DFT results

| crystal | symmetry | method | remark | magnetization M [Bohr magnetons per atom] |
|---|---|---|---|---|
| Ho4NiRh3 | Pmmm | r²SCAN | 4f moments left out | 0.0 |
| trititanium pentaoxide | C2/m | r2SCAN+U | - | 0.0 |
| Hf₂MoIn | Fm3̄m | r²SCAN | - | 0.0 |
| lithium monophosphide | P2₁/c | r²SCAN | - | 0.0 |
| Fe₇Rh | Im3̄m | r²SCAN | - | 2.5 |
| TaBeGa | P6₃/mmc | r²SCAN | - | 0.0 |
| barium zinc oxysulfide | Cmcm | r²SCAN | - | 0.0 |
| Cs₂Te₂ | P6₃/mmc | r²SCAN | - | 0.0 |
| Sm3Mg2Al | P4/mmm | r²SCAN | 4f moments left out; the magnetic order is undecided | 0.0 |
| zinc blende cadmium(II) telluride | F4̄3m | HSEsol | - | 0.0 |
| zirconium nitride fluoride | R3̄m | r²SCAN | - | 0.0 |
| Zn₂SnS₄ | I4̄2m | r2SCAN+rVV10 | - | 0.0 |
| HfV₂O₆ | Pbcn | HSEsol | the magnetic order is undecided | 0.2 |
| CeNi₆Zn₆ | Immm | r²SCAN | - | 0.0 |
| cryolite-type Na₃CuF₆ | - | r2SCAN+U | the magnetic order is undecided | 0.2 |
| CoGa4Al | I4/mcm | GGA-PBEsol | - | 0.0 |